Calculated properties

compound  symmetry  case  theory  remark  result
amorphous In-Ga-Zn oxide (In:Ga:Zn = 10:1:1)  -  In atom (bonded to 6 O; 3.75 Å from the defect) at an O vacancy (charge +2; the missing O was bonded to 2 In and 1 Ga; nearest metals Ga at 1.3 Å, In at 2.4 Å, In at 2.5 Å, Zn at 2.9 Å and In at 3.3 Å)  r²SCAN  not checked against measurements; a learned potential made the glass; includes a lasting rearrangement of the glass; without the cell's charged background, about 0.2 eV higher per unit of positive charge; with the core hole its sign may differ  initial-state In 1s binding-energy shift (relative to its element's mean in the defect-free film) -0.03 eV; initial-state In 1s binding-energy shift (relative to the same atom without the defect) 0.32 eV
N2H4* → 2 NH2* on CO-precovered Rh(111) (9.9 CO/nm²)  -  supercell area of 1.01 nm²  rev-vdW-DF2  this method missed its lab check on clean surfaces' barriers  activation barrier from the adsorbed reactant 1.32 eV; reverse activation barrier from the separately adsorbed products 1.42 eV; energy of the transition state less that on the clean surface, both relative to the gas 0.41 eV
hydroxylated (101) face of α-cristobalite SiO2 with 4.9 OH nm⁻² present as single silanols  -  band of the O-H stretch of weakly hydrogen-bonded OH bonded to Si (the 2nd highest in wavenumber of 3 such; one mode per cell) at the reacting site after the step Hf-O-H* + TiCl4 → Hf-O-TiCl3* + HCl (earlier: HfCl4 binds at O-H and loses Cl as HCl, then H2O replaces the grafted group's Cl with OH, releasing HCl (three times)), 1.6 nm² surface cell  GGA-PBEsol  not checked against measurements; the product may have lower forms; rough, from few k-points  infrared intensity (per cell, summed over both in-plane directions) 400 km/mol
cleavage of the Si–O bond by H3PO4 in water for the SiF3-OSi(OH)3 cluster model of SiO2  -  1 extra explicit H2O, 1 M etchant, associative mechanism  ωB97M-V/SMD//B3LYP-D4  this method missed its lab check; in ωB97M-V/SMD it lies below a neighboring minimum, so is no barrier from that side  Gibbs energy of the third transition state relative to the separated reactants (H transfer, 25 °C) 27.5 kJ/mol
ZnInGaO4  R3m  Al on Zn's site, ordered model, charge +1, no free-carrier scattering, 1e20 defects/cm³  r²SCAN + T-matrix and Boltzmann transport  this method missed its lab check on dopants that give free carriers; the defect's scattering is probably a little low; the real, disordered material conducts heat much less well  mean phonon-defect scattering rate (0.5 THz) 0.012 ns⁻¹; mean phonon-defect scattering rate (1 THz) 0.21 ns⁻¹; mean phonon-defect scattering rate (1.5 THz) 1.6 ns⁻¹; mean phonon-defect scattering rate (2 THz) 3.7 ns⁻¹
hafnium(III) nitride  Fm-3m  under [111] uniaxial tensile stress  r²SCAN  past the first instability in r2SCAN  lowest phonon frequency (over a small supercell's wavevectors without the translations, negative if imaginary, at 20% tensile strain) -2.36 THz; lowest phonon frequency (over a small supercell's wavevectors without the translations, negative if imaginary, at 22.5% tensile strain) -4.96 THz; lowest phonon frequency (over a small supercell's wavevectors without the translations, negative if imaginary, at 25% tensile strain) -6.84 THz; lowest phonon frequency (over a small supercell's wavevectors without the translations, negative if imaginary, at 37.5% tensile strain) -12.37 THz
amorphous oxide with a metal composition of In:Ga:Zn = 1:3:6  -  Ga atom (neighbours O at 1.80, 1.80 and 1.80 Å; H at 1.68 Å; nearest metal Ga at 3.03 Å; 1.68 Å from the defect) at an O vacancy holding one H (charge +1; as H on metal; the missing O was bonded to 2 Ga and 1 Zn; nearest metals Ga at 1.8 Å, Ga at 1.8 Å, Zn at 2.6 Å, Zn at 3.2 Å and Ga at 3.4 Å)  r²SCAN  not checked against measurements; a learned potential made the glass; without the cell's charged background, about 0.2 eV higher per unit of positive charge; with the core hole its sign may differ  initial-state Ga 1s binding-energy shift (relative to its element's mean in the defect-free film) 0.28 eV; initial-state Ga 1s binding-energy shift (relative to the same atom without the defect) 0.75 eV
single Br atom inserted into amorphous Ti35Si22N43  -  in one cell, at the highest saddle of the easiest endless path, with nearby atoms Ti 2.40, Ti 2.42, Ti 2.44, N 2.57, Ti 2.59, N 2.71, Ti 2.74 Å away  r²SCAN  a learned potential made the glass; no mode is imaginary here, as the unstable one also moves the host  vibrational frequency of Br in the fixed host (lowest of three modes) 106 cm⁻¹; vibrational frequency of Br in the fixed host (middle of three modes) 236 cm⁻¹; vibrational frequency of Br in the fixed host (highest of three modes) 277 cm⁻¹
CH3CCH adsorbed on Al/Cu-terminated θ-CuAl2 (101) slab  -  -  RPBE//rev-vdW-DF2  the same calculation in rev-vdW-DF2 missed its lab check  adsorption energy (negative if bound) -1.22 eV; formation energy (against CH4(g) and H2(g)) 3.75 eV
Mo(110)/m-HfO2(010)/Mo(110) MIM structure with 5.6 added oxygen atoms per nm²  -  O atom (bonded to 1 Hf at 1.97 Å and 2 Mo at 2.00 to 2.08 Å; 4.1 Å from the defect's centre; 1.2 Å outside the electrode's outer plane) at Al on Hf's site (3.3 Å into the monoclinic HfO2(010) from the electrode's outer plane) in a stack  PBEsol ΔSCF on r²SCAN geometries  atoms' shifts narrowly missed their lab check; one small model of the interface; atoms move off their sites; the oxide's binding energies are probably too high  core-level O 1s binding energy (from the Fermi level, calibrated to one measured line) 531.05 eV
amorphous Ga2O3  -  Ga atom (bonded to 4 O; 3.23 Å from the defect) at an O vacancy with one H 3.0 Å away (charge -1; as H on metal; the missing O was bonded to 3 Ga; the metals nearest to the vacant site are Ga at 1.5 Å, Ga at 1.8 Å, Ga at 2.3 Å, Ga at 3.2 Å and Ga at 3.5 Å)  r²SCAN  such values missed their lab check; a learned potential made the glass; metals trap two of the electrons  quadrupole coupling C_Q of ⁷¹Ga -18.5 MHz; field-gradient asymmetry η 0.17
zirconium disilicide  Cmcm  Al diffusing by the vacancy mechanism, Si-site substitution with a V_Si partner, c < a < b setting  RPBE on r²SCAN geometries  not checked against measurements; activation energies built on it missed their lab check  migration barrier (along [001]) 1.15 eV; upper bound on the migration barrier (within the (010) plane) 1.16 eV; upper bound on the migration barrier (in all three dimensions) 1.94 eV; top of the highest hop in which the guest moves (above the lowest guest-vacancy pair) 0.86 eV
amorphous SiOₓ with x = 1.75 (modelled as Si40O70)  -  reaction Si-Si + H2 → Si-H + H-Si of one molecule with one Si-Si bond, at one 2.35 Å bond picked as typical, with the attacked Si bonded to 3 O and 1 Si, and the leaving Si to 3 O and 1 Si at angles of 105°, 112° and 116° to the bond  PBE0-D3(BJ) on r²SCAN+rVV10 geometries  barely checked against measurements; the glass is a bond-switching model; other bonds change too; probably about 0.2 eV too low, to judge by coupled cluster on molecules  transition-state energy (relative to the free gas and the empty glass) 2.74 eV; activation barrier (from the molecule's lowest state beside the bond) 2.87 eV
amorphous In-Ga-Zn oxide (In:Ga:Zn = 1:4:1)  -  O atom (neighbours Ga at 1.91 Å (which has 4 O), Ga at 1.92 Å (5 O), Ga at 2.02 Å (5 O), Zn at 2.04 Å (3 O); 2.34 Å from the defect) at an O vacancy holding two H (charge 0; as two H on metals; the missing O was bonded to 1 In, 1 Ga and 2 Zn; nearest metals Zn at 1.9 Å, Zn at 2.0 Å, In at 2.2 Å, Ga at 2.3 Å and Ga at 3.6 Å)  r²SCAN ΔSCF  not checked against measurements; a learned potential made the glass; includes a lasting rearrangement of the glass  core-level O 1s binding-energy shift (relative to its element's mean in the defect-free film) 0.89 eV
wurtzite gallium mononitride  -  S-vacancy pair (S_{N}–Vac_{N}), lowest-energy configuration for each charge state  HSE06  not checked against measurements  lowest principal value of the elastic dipole (positive if it expands the crystal) (charge 0) 4.2 eV; middle principal value of the elastic dipole (positive if it expands the crystal) (charge 0) 10.7 eV; highest principal value of the elastic dipole (positive if it expands the crystal) (charge 0) 26.7 eV
reaction TeF6(g) + e⁻ → TeF5⁻(g) + F(g)  -  -  CCSD(T)//ωB97X-D3(BJ)  not checked against measurements  thermochemical threshold energy at 0 K -0.64 eV
ZrCp(NMe2)3 adsorbed on bare monoclinic HfO2(001)  -  molecular adsorption, coverage 0.95 nm⁻²  r²SCAN+rVV10  partly dissociated, with a bond stretched by over 18%; the surface is metastable, as it has a lower form; a bond of the surface opens  net Bader charge on the adsorbate 0.15 e; vacuum level shift on adsorption -0.82 eV
InAl3P4  P-43m  Re substituting for Al, alloy with an ordered atomic arrangement  r²SCAN with HSE06 band edges  spin-orbit coupling matters here, and is left out; less sure for a partly filled d or f shell; the host's gap may be too narrow  transition level above valence band (+2/+1) 0.42 eV; transition level below conduction band (+2/+1) 1.98 eV; transition level above valence band (+1/0) 1.01 eV; transition level below conduction band (+1/0) 1.39 eV; transition level above valence band (0/-1) 2.10 eV; transition level below conduction band (0/-1) 0.31 eV
the gas-phase dissociative ionization e⁻ + MnCp(C2Me2)(CO) → Mn(C2Me2)(CO) + Cp⁺ + 2 e⁻  -  C2Me2: 2-butyne  ωB97M-V//ωB97X-D3(BJ)  not checked against measurements; a ground state's spin is unsure; spin-contaminated  thermochemical threshold energy at 0 K 11.65 eV
monoclinic zirconium(IV) oxide  P21/c  Ga-Hf pair (Ga_{Zr}–Hf_{Zr}), charge 0, spin 1/2, about C1 symmetry, nucleus: O with 3 Zr at 2.03 to 2.18 Å, 2.93 Å from the atom with the most spin  HSE06  a lower, rearranged state exists  isotropic ¹⁷O hyperfine coupling a -4.05 MHz; axial ¹⁷O hyperfine coupling b (A∥ = a + 2b) -4.38 MHz; quadrupole coupling eQVzz/h of ¹⁷O -0.96 MHz; field-gradient asymmetry η 0.57; net spin on the atom (in its Voronoi cell) 0.024 electrons; net s spin on the atom (in its PAW sphere) 0.001 electrons
near-interface Si dangling bond with three C back-bonds at SiO2/4H-SiC(11-20)  -  0.8 Å into the 4H-SiC from interface 1, total charge 0, reaction: Si-H + HF → Si-F + H2  r²SCAN+rVV10 + transition-state theory with a kT/h prefactor  one path at one site in one model; not checked against measurements  log10 of the zero-point-corrected forward rate per second (at 125 °C) -10.3; log10 of the zero-point-corrected forward rate per second (at 400 °C) -0.6; log10 of the zero-point-corrected reverse rate per second (at 125 °C) -3.9; log10 of the zero-point-corrected reverse rate per second (at 400 °C) 3.2
(111) face of bare platinum  -  ordered monolayer of the alkyne C8H6 (R-C≡CH → RCC* + ½ H2, R = phenyl), 5 molecules/nm², 2 per cell  r²SCAN+rVV10 on rev-vdW-DF2 geometries  this kind of calculation missed its lab check; such changes were mostly too negative; includes a rearrangement of the surface  change in work function on coating -2.56 eV
gas-phase dissociation Co(vtms)(CO)2(NO) → Co(CO)2(NO) + SiMe3(vinyl)  -  vtms: vinyltrimethylsilane  ωB97M-V//ωB97X-D3(BJ)  not checked against measurements; spin-contaminated  bond dissociation energy at 0 K 1.05 eV
non-crystalline In-Ga oxide of metal composition In:Ga = 1:1  -  O atom (bonded to 2 In and 1 Ga; 3.68 Å from the defect) at interstitial H (charge +1; as a hydroxyl; nearest metals In at 2.4 Å, Ga at 2.4 Å, Ga at 2.5 Å, In at 2.6 Å and In at 3.8 Å)  r²SCAN  not checked against measurements; a learned potential made the glass; without the cell's charged background, about 0.2 eV higher per unit of positive charge; with the core hole its sign may differ  initial-state O 1s binding-energy shift (relative to its element's mean in the defect-free film) 0.23 eV; initial-state O 1s binding-energy shift (relative to the same atom without the defect) -0.02 eV